At the RPBE level, the (110) face of Co9Ge4B2 (#121) shows a work function of 4.6 eV.
At the r2SCAN level, Bi2OF4 (#15) shows a shear modulus of 29 GPa and a Young's modulus of 73 GPa.
At the r2SCAN level, ZrSmF7 (#4) (remark: 4f moments left out) shows a magnetic moment of 0.0 μB/atom.
At the r2SCAN level, SnPO4F (#15) shows a shear modulus of 36 GPa and a Young's modulus of 93 GPa.
At the r2SCAN level, Nb2OF8 (#12) shows a magnetic moment of 0.0 μB/atom.
According to r2SCAN, Ca2RuSi2 (C2/m) has a density of 3.80 g/cm³, an energy above competing phases of 56 meV/atom, a cohesive energy of 4.58 eV/atom and a states at Fermi level of 0.46 per eV per atom.
According to r2SCAN+rVV10, against HSE06's band edges, interstitial Mg in wurtzite InP (P63mc) has a defect's deepest level, from the nearer band edge of 0.08 eV.
According to r2SCAN+rVV10, NaGe2N3 (#36) has a volume of 12 Å³/atom.
According to r2SCAN, the (100) face of Ga2BaO3S (#44) has a surface energy of 0.9 J/m2.
At the HSE06 level, CsMgScSe3 (Cmcm) shows a computed band gap of 2.8 eV.
According to r2SCAN+rVV10, Pb3Na2Br8 (#12) has a volume of 34 Å³/atom.
According to r2SCAN+U+rVV10, monoclinic W18O49 (remark: the magnetic order is undecided) has a largest atomic moment of 0.43 μB, a magnetisation of 0.00 T, a size of the spin polarisation at Fermi level of 0.00 % and a lead of parallel spins over the best other order of -8 meV per magnetic atom.
At the r2SCAN level, the (110) face of cubic perovskite AlLaO3 shows a surface energy of 1.6 J/m2.
At the HSE06 without dispersion (on r2SCAN+rVV10's structures) level, VSe5 (#63) (scheme: MBD-FI, parts: layers) shows an exfoliation energy in HSE06 without a dispersion term of -1.7 meV/Å².
According to PBEsol, Cr2AlC MAX phase (P63/mmc) has a density of 5.51 g/cm³, an energy above competing phases of -48 meV/atom and a states at Fermi level of 0.73 per eV per atom. Measurements on it find a density of 5.21 g/cm³ (ceramic).
According to r2SCAN+rVV10, Sn2MnTe4 (#166) has an exfoliation energy of 20.91 meV/Å².